α-phase Ga<sub>2</sub>O<sub>3</sub> (space group R-3c) with 6.25% of the Ga atoms replaced by Ti (2.6×10²¹ cm⁻³), neutral dopants repeated periodically, r2SCAN lattice constants of the undoped host, site symmetry 1, SOC neglected by r²SCAN (remark: not checked against measurements; another form is close in energy, and other methods may prefer it; one dopant per cell can't show mixed charge states) -> number of mobile carriers per dopant in the bands of the host 0.00
short-circuited RuO<sub>2</sub>(100)/Hf<sub>0.5</sub>Zr<sub>0.5</sub>O<sub>2</sub>(001)/RuO<sub>2</sub>(100) capacitor with a polar Pca2_1 film and O-terminated electrodes, 8 cation planes thick, ordered alloy, rutile RuO2 strained to fit the film, abrupt single-domain model, polarization counted from cubic fluorite, with 1/2 N added for each outermost cation at its top interface, polarized toward the top interface by r2SCAN+rVV10 (remark: not checked against measurements; sensitive to spin; sensitive to spin in the reference capacitor; the reference film became distorted at an interface) -> change in the top electron barrier on going from the stoichiometric to the off-stoichiometric interface 1.21 eV
reaction Cu(P(CH3)3)Cp(g) + 1/2 HCOOH(g) → Cu(s) + CpH(g) + P(CH3)3(g) + 1/2 CO2(g) by ωB97M(2) with measured sublimation enthalpies (remark: the same calculation in ωB97M-V missed its lab check) -> ΔH<sub>r</sub> at 298 K 0.21 eV
wurtzite GaN (P63mc), interstitial Ag, charge +2, spin 1/2, about Cs symmetry, nucleus: Ga with 4 N at 1.94 to 1.96 Å, 2.68 Å from the atom with the most spin by r2SCAN on HSE06 geometries -> e²qQ/h for ⁶⁹Ga -2.92 MHz, local spin population from Voronoi analysis -0.003 electrons
the reaction Si3H8* → SiH3SiHSiH3* + H* on Si-terminated tetragonal MoSi2(112) precovered with 5.6 I per nm², 1.24 nm² cell by rev-vdW-DF2 (remark: the barrier may be far too high, as the path may not begin at the reactant's lowest pose; the surface itself rearranges; the layer rearranges into a higher form than its reference, and a lower one may exist; the search may have missed a lower arrangement of the layer) -> Si–H distance in the transition state, breaking bond 1.95 Å, magnitude of the TS imaginary frequency with the slab atoms held fixed 450 cm⁻¹, total net Bader charge of the adsorbed species in the TS geometry -0.28 e, ΔZPE‡ (forward) -0.11 eV
amorphous In-Ga-Zn oxide (In:Ga:Zn = 1:3:2), Ga atom (neighbours O at 1.86, 1.89 and 1.94 Å; H at 1.57 Å; nearest metal Ga at 2.78 Å; 1.57 Å from the defect) at an O vacancy holding one H (charge +1; as H on metal; the missing O was bonded to 2 Ga and 1 Zn; nearest metals Ga at 1.8 Å, Zn at 2.0 Å, Ga at 2.8 Å, Zn at 3.3 Å and Ga at 3.5 Å) by r²SCAN (remark: not checked against measurements; a learned potential made the glass; includes a lasting rearrangement of the glass; without the cell's charged background, about 0.2 eV higher per unit of positive charge; with the core hole its sign may differ) -> Ga 1s BE shift (initial state only) vs. mean Ga BE of the defect-free film 0.41 eV, defect-induced initial-state shift in the Ga 1s binding energy of the same atom 0.01 eV
alpha-Al<sub>2</sub>O<sub>3</sub> (R-3c), Hg<sub>Al</sub> defect, net magnetization 0 μB (q = -1), 1 μB (q = -2) by HSE -> trap level E<sub>t</sub> − E<sub>v</sub> (2−/−) 7.35 eV, trap depth E<sub>c</sub> − E<sub>t</sub> (2−/−) 0.76 eV
wurtzite AlN with Li on 2.08% of the cation sites and Si on 4.17% of the cation sites, stress-free, one quasi-random Al45Si2LiN48 cell, lowest unconstrained path found for polarization reversal in 48 formula units by r2SCAN+rVV10 (remark: not checked against measurements) -> switching barrier E<sub>b</sub> 87.8 meV per formula unit
N<sub>2</sub>H<sub>4</sub>* → NH<sub>2</sub>NH* + H* on Ru(0001) precovered with 2.0 tmm nm⁻², 1.02 nm² cell, tmm: trimethylenemethane by r2SCAN+rVV10//rev-vdW-DF2 (remark: the same calculation in rev-vdW-DF2 missed its lab check on clean surfaces' barriers) -> activation energy from the adsorbed reactant 0.73 eV, E<sub>a</sub> of the reverse step, with the products adsorbed apart as the reference 1.74 eV, transition-state destabilisation relative to the clean surface, both energies referenced to the gas (positive = less stable) 0.24 eV
3C-SiC, B<sub>C</sub>-B<sub>Si</sub> pair, 3C polytype, charge +1, spin 1/2, about Cs symmetry, nucleus: C with 4 Si at 1.88 to 1.89 Å, 6.16 Å from the atom with the most spin, mean of 2 alike by PBEsol on HSE06 geometries (remark: probably depends on the cell's size) -> A<sub>iso</sub>(¹³C) 1.81 MHz, axial component b of the carbon-13 hyperfine tensor (A∥ = a + 2b) 2.22 MHz, local spin population from Voronoi analysis 0.020 electrons
clean (110) facet of RuAl, ordered monolayer of the thiol C18H38S (R-SH → RS* + ½ H2, R = octadecyl), Γ = 3.99 molecules nm⁻², 1/cell by optB88-vdW on rev-vdW-DF2 geometries (remark: not checked against measurements; r2SCAN+rVV10's magnetism here may be an artefact; noisy by about 0.05 eV) -> work function of the bare surface 4.92 eV
beta-Si<sub>3</sub>N<sub>4</sub>, Mg<sub>Si</sub>-O<sub>i</sub> pair, charge -1, spin 1/2, about Cs symmetry, nucleus: Si with 4 N at 1.71 to 1.79 Å, 2.5 Å from the atom with the most spin, mean of 2 alike by PBEsol on HSE06 geometries (remark: the isotropic part lacks core polarization) -> isotropic HFCC of ²⁹Si -4.21 MHz, b(²⁹Si) (A∥ = a + 2b) -2.19 MHz
CdS:In (wurtzite, P6₃mc) with In replacing 1.39% of the Cd atoms (2.8×10²⁰ cm⁻³), regular array of uncharged dopant atoms, r2SCAN+rVV10-optimized cell of the undoped host, spin-orbit effects omitted by LAK on r2SCAN geometries (remark: not checked against measurements) -> VBM energy of the doped crystal relative to the pristine VBM, after alignment at the host cores -0.021 eV, unfolded weight at the valence band edge E<sub>v</sub> 99 %, percentage contribution of indium to the valence band maximum (VBM) 0.0 %, CBM energy of the doped crystal relative to the pristine CBM, after alignment at the host cores -0.055 eV, band-unfolding weight of the CBM state 98 %, In share of the CB edge 3.2 %
gaseous VH(OEt)3, name: triethoxohydridovanadium by binary-encounter-Bethe (BEB) theory on Hartree-Fock orbitals with an ωB97M-V threshold (remark: not checked against measurements) -> total ionisation cross section σ<sub>ion</sub> for 50 eV electrons 21.1 Å², total ionisation cross section σ<sub>ion</sub> for 70 eV electrons 23.1 Å², total ionisation cross section σ<sub>ion</sub> for 100 eV electrons 23.2 Å², total ionisation cross section σ<sub>ion</sub> for 200 eV electrons 19.2 Å², total ionisation cross section σ<sub>ion</sub> for 500 eV electrons 11.6 Å², total ionisation cross section σ<sub>ion</sub> for 1000 eV electrons 7.15 Å²
HfZrO<sub>4</sub> (Pc), C<sub>O</sub>-La<sub>Zr</sub> pair, polar orthorhombic phase, Hf and Zr in alternate (001) planes, charge -1, on the O site with 2 Hf at 2.13 to 2.25 Å and 2 Zr at 2.13 to 2.26 Å, atom: O with 1 Hf at 2.02 Å, 1 Zr at 2.06 Å and 1 La at 2.29 Å, 2.3 Å from the defect by HSE06 ΔSCF on r2SCAN geometries (remark: such values missed their lab check) -> O 1s BE shift referenced to the same crystallographic site in the pristine host -0.55 eV, O 1s core-level binding energy shift relative to the average over O sites in the perfect crystal -0.78 eV
CH<sub>4</sub> on Rh(100) by rev-vdW-DF2 (remark: this method missed its lab check on binding energies) -> adsorption Gibbs free energy ΔG<sub>ads</sub>(T, p) at T = 200 °C and p = 10 Pa, harmonic approximation 0.63 eV, adsorption Gibbs free energy ΔG<sub>ads</sub>(T, p) at T = 300 °C and p = 10 Pa, harmonic approximation 0.78 eV, adsorption Gibbs free energy ΔG<sub>ads</sub>(T, p) at T = 400 °C and p = 10 Pa, harmonic approximation 0.93 eV